According to r2SCAN+rVV10, Mn3FeAu2C2 in Pm, monoclinic has a density of electronic states g(E) within roughly 0.4 eV on either side of the Fermi level of 0.394 states/eV per atom, a spin polarization near the Fermi level of -45.75 % and a largest on-site spin moment of 2.857 Bohr magnetons.